First-principles data

* Ta3NbMn2 in P4/mmm: DFT (PBEsol) bulk modulus 231 GPa
* GaPt2Mg4Si in P-6m2: v2-sregTM density of states within about 0.2 eV of the Fermi level 0.163 states/eV per atom
* TaTiMg in P4/nmm: DFT-LDA density of states within about 0.4 eV of the Fermi level 0.989 states/eV per atom
* Zn4IrY5 in P4/mmm, (110) surface plane, d_slab = 4.9 Å: HSE12 work function 3.25 eV
* ZrN in I4/mmm, under +1.6% of biaxial strain in the (001) plane: DFT (PBEsol) density of states within about 0.4 eV of the Fermi level 0.322 states/eV per atom
* Cu5Al in P-62m, (10-10) surface, 3.8 Å film: EAM (force field) surface energy 1.55 J/m²
* TiIrRhIn in I-4m2, Sc substituting for Ti, 1 in 8: r2SCAN meta-GGA substitution energy -0.38 eV
* L12 Co3V, nickel substitutional on vanadium (Ni_V), 1 of 8 replaced: r2SCAN+rVV10 (remark: doubtful) density of states within about 0.4 eV of the Fermi level 0.776 states/eV per atom, spin polarisation near the Fermi level -83.69 %, net spin moment of the cell 19.14 μB, largest spin moment on one atom 1.394 μB